We ran harmonic transition-state theory on optB88-vdW//rev-vdW-DF2 on *CH3CH(CH3)CH2C(CH3)CH3 → *CH3CH(CH3)CHC(CH3)CH3 + *H over Ru(10-15) (remark: the same calculation in rev-vdW-DF2 missed its lab check on barriers) and found that its log10(k_f/s⁻¹) at 200 °C is 13.0, its log10(k_f/s⁻¹) at 300 °C is 13.1, its log10(k_f/s⁻¹) at 400 °C is 13.1 and its log10 of the reverse rate constant in s⁻¹ at 300 °C, per site at unit coverages is 6.3.
When the reaction MoH2(EtCp)2* → MoH2(cyclo[C(CHCH3)CHCHCHCH])(EtCp)* + H* on Mo(110) is calculated with harmonic transition-state theory on r2SCAN+rVV10//rev-vdW-DF2 (remark: the same calculation in rev-vdW-DF2 missed its lab check on barriers; it probably has a faster way to split), the log10(k_f/s⁻¹) at 200 °C is 10.7, the log10(k_f/s⁻¹) at 300 °C is 11.1, the log10(k_f/s⁻¹) at 400 °C is 11.3, the log10 of the reverse rate constant in s⁻¹ at 300 °C, per site at unit coverages is 2.7 and the log10 of the reactive sticking probability at 300 °C is 0.0.